| crystal | method | average DOS within approximately ±0.4 eV of the Fermi level [states/eV per atom] |
|---|---|---|
| 3R-S2Ta | LDA | 0.636 |